Calculated properties

rhombohedral InSiP (R3m, No. 160) | DFT (PBEsol) | elastic stiffness coefficient c13 36.68 GPa | elastic stiffness coefficient c33 158.1 GPa | elastic stiffness coefficient c44 32.61 GPa | Poisson's ratio (Voigt–Reuss–Hill average) 0.269 | empirically estimated Vickers hardness 5.948 GPa | longitudinal sound velocity v_l (polycrystalline) 5.512 km/s
rhombohedral rubidium sodium bismuth bromide RbNa₂BiBr₆ (R3, No. 146) | DFT (PBEsol) | elastic stiffness coefficient c13 10.49 GPa | elastic stiffness coefficient c33 19.70 GPa | elastic stiffness coefficient c44 5.91 GPa | Poisson's ratio (Voigt–Reuss–Hill average) 0.348 | longitudinal sound velocity v_l (polycrystalline) 2.272 km/s | polycrystalline shear wave velocity 1.097 km/s
rhombohedral intermetallic BaRhAg₂ (R3m, No. 160) | DFT (PBEsol) | elastic stiffness coefficient c13 15.17 GPa | elastic stiffness coefficient c33 82.76 GPa | elastic stiffness coefficient c44 4.61 GPa | isotropically averaged Drude plasma energy 4.222 eV | ab-plane unscreened plasma frequency 4.885 eV | intraband plasma frequency ω_p (E ∥ c) 2.400 eV
rhombohedral CdAlPSe (R3m, No. 160) | DFT (PBEsol) | elastic stiffness coefficient c13 43.73 GPa | elastic stiffness coefficient c33 132.2 GPa | elastic stiffness coefficient c44 24.37 GPa | Poisson's ratio (Voigt–Reuss–Hill average) 0.316 | longitudinal sound velocity v_l (polycrystalline) 4.918 km/s | polycrystalline shear wave velocity 2.550 km/s
hexagonal rubidium scandium telluride RbScTe₂ (P6₃/mmc, No. 194) | DFT (PBEsol) | elastic stiffness coefficient c13 20.28 GPa | elastic stiffness coefficient c33 59.52 GPa | elastic stiffness coefficient c44 20.83 GPa | Poisson's ratio (Voigt–Reuss–Hill average) 0.257 | longitudinal sound velocity v_l (polycrystalline) 3.438 km/s | polycrystalline shear wave velocity 1.966 km/s
WV3S8 (P-6m2) | rVV10 | elastic stiffness coefficient c13 12.05 GPa | elastic stiffness coefficient c33 55.01 GPa | elastic stiffness coefficient c44 9.76 GPa | largest on-site spin moment 0.802 Bohr magnetons | Poisson's ratio (Voigt–Reuss–Hill average) 0.267
tetragonal lithium copper scandium telluride LiCuSc₂Te₄ (I4̄2m, No. 121) | optB88-vdW | elastic stiffness coefficient c13 31.91 GPa | elastic stiffness coefficient c33 45.76 GPa | elastic stiffness coefficient c44 9.61 GPa | Poisson's ratio (Voigt–Reuss–Hill average) 0.395 | longitudinal sound velocity v_l (polycrystalline) 3.307 km/s | polycrystalline shear wave velocity 1.377 km/s
tetragonal Ca₂H₂BrI (P4mm, No. 99) | PBEsol+D3(BJ) (remark: doubtful: it relaxed to a cell whose proportions differ from the given one's by over 8%) | elastic stiffness coefficient c13 30.59 GPa | elastic stiffness coefficient c33 39.60 GPa | elastic stiffness coefficient c44 34.49 GPa | Poisson's ratio (Voigt–Reuss–Hill average) 0.225 | longitudinal sound velocity v_l (polycrystalline) 4.281 km/s | polycrystalline shear wave velocity 2.551 km/s
tetragonal ordered Mg₀.₄Cd₀.₄Zn₀.₂Te (I4̄m2, No. 119) | DFT (PBEsol) | elastic stiffness coefficient c13 34.56 GPa | elastic stiffness coefficient c33 52.66 GPa | elastic stiffness coefficient c44 18.82 GPa | Poisson's ratio (Voigt–Reuss–Hill average) 0.344 | longitudinal sound velocity v_l (polycrystalline) 3.454 km/s | polycrystalline shear wave velocity 1.686 km/s
rhombohedral cesium scandium telluride CsScTe₂ (R3̄m, No. 166) | DFT (PBEsol) | elastic stiffness coefficient c13 20.99 GPa | elastic stiffness coefficient c33 65.50 GPa | elastic stiffness coefficient c44 22.22 GPa | Poisson's ratio (Voigt–Reuss–Hill average) 0.255 | longitudinal sound velocity v_l (polycrystalline) 3.311 km/s | polycrystalline shear wave velocity 1.898 km/s
CoRhF6 (R-3) | DFT (PBEsol) | elastic stiffness coefficient c13 38.78 GPa | elastic stiffness coefficient c33 105.0 GPa | elastic stiffness coefficient c44 57.00 GPa | largest on-site spin moment 2.828 Bohr magnetons | Poisson's ratio (Voigt–Reuss–Hill average) 0.172 | longitudinal sound velocity v_l (polycrystalline) 4.299 km/s
RbCuTe (P-6m2) | DFT (PBEsol) | elastic stiffness coefficient c13 10.57 GPa | elastic stiffness coefficient c33 41.12 GPa | elastic stiffness coefficient c44 13.22 GPa | Poisson's ratio (Voigt–Reuss–Hill average) 0.250 | longitudinal sound velocity v_l (polycrystalline) 3.379 km/s | polycrystalline shear wave velocity 1.950 km/s